Simulation summary

DD-RSH-CAM run on 2H-S2W (No. 194), lithium at an interstitial site finished: shortest Li–S separation, defect charge +1 = 2.43 Å
HSE06 run on zinc-blende CdS (No. 216), cadmium-site lithium finished: shortest Li–S separation, defect charge +1 = 2.35 Å, off-center distance of the Li dopant, charge state +1 = 0.53 Å